DFT results

With DD-r2SCANH, we obtain for tellurium replacing sulfur (2-fold site) in monoclinic PdGeS2Se (space group C2/m) (1/12 substitution) a calculated width of the largest electronic gap close to EF of 1.868 eV and a calculated HOMO-LUMO energy gap ΔEHL of 1.868 eV.